Simulation summary

AlTi2TaB in P4/mmm
functional: PBEsol+DMFT
largest lasting moment of a d shell in the paramagnet: 0.127 μB
largest instantaneous moment of a d shell: 1.596 μB
mass enhancement of the quasiparticles: 1.126

dicobalt silicide in Fm-3m, +2% biaxial strain in the (001) plane
functional: PBEsol+DMFT
largest lasting moment of a d shell in the paramagnet: 0.282 μB
largest instantaneous moment of a d shell: 1.397 μB
mass enhancement of the quasiparticles: 1.559